Computed values

orthorhombic Pd2Al in #62, Ga_{Pd} (site 2 of 2), 1 in 16; MACE-MPA-0 (machine-learned potential); ΔE_sub: 0.73 eV
cubic SrMgRh4 in #216, Cu_{Rh}, 25% Cu; r2SCAN; unit cell dimension a: 7.433 angstrom; average nearest-neighbor distance at the 6-coordinate dopant site: 2.589 angstrom; ΔV_atom/V_atom: -2.176 %
Ti4Ta2C5 in C2/m, (110) surface, 13.3 Å film; v2-sregTM; N(E) within ~0.2 eV of E_F: 0.446 states/eV per atom
tetragonal ordered Ta0.8Nb0.2Ir in #123, Sc_{Ta} (site 2 of 2), 1 in 16; SG4; N(E) within ~0.4 eV of E_F: 0.778 states/eV per atom
monoclinic Pd3AuTe8 in #12, V_{Te}^0 (site 3 of 3), 36-atom cell; r2SCAN+rVV10; N(E) within ~0.4 eV of E_F: 0.480 states/eV per atom
monoclinic ordered Cd0.25Hg0.25Zn0.5Te0.5Se0.5 in #6; LDA; volume per atom: 26.9 Å^3/atom
Cs2PbF6 in P-3m1, (11-20) surface, 12.8 Å film; HISS+SOC; VBM depth below vacuum: 10.16 eV
monoclinic Ca3Co4Ga2 in #12; HSE06; net spin moment: 0.68 μ_B/atom
orthorhombic Ru3PtAl4 in #47, Ga_{Al} (next to 6 Al, 2 Pt and 6 Ru), 1 in 16; r2SCAN; ΔE_sub: 0.84 eV
tetragonal Sc5Al3 in #123, V_{Al}^0 (site 2 of 2), 32-atom cell, Sc-rich; PBEsol; formation energy E_f: 1.40 eV
(100) orthorhombic V5Au surface in #65, 4.4 Å film; r2SCAN; electron work function: 4.51 eV
hexagonal Ho2Fe6BC3 in #187; mBEEF (remark: doubtful: it includes the strain energy of another functional's geometry); energy of mixing ΔE_mix (reference states: HoFe3B2 and HoFe3C2, both in space group P6/mmm): 47.73 meV per atom
orthorhombic Sr2IrGe in #38, Ir_{i}^0, 32-atom cell, from the pure elements; OFR2 (remark: doubtful: it includes the strain energy of another functional's geometry); formation energy E_f: 1.40 eV
Mg2CdN2 in I4/mmm; PBEsol; c33: 328.6 GPa; c44: 28.02 GPa; polycrystalline Poisson's ratio ν (Hill average): 0.300; polycrystalline longitudinal elastic wave velocity v_l: 5.977 km s⁻¹; polycrystalline transverse sound velocity: 3.194 km s⁻¹; elastic Debye temperature θ_D: 454.1 K
monoclinic ordered Hf0.5Zr0.5SeTe in #6, Se_{Te}^0 (site 1 of 4), 24-atom cell, from the pure elements; rVV10; formation energy E_f: -0.71 eV
monoclinic ZrVSi2O7 in #5; EV93; largest local magnetic moment (spin contribution): 2.574 μ_B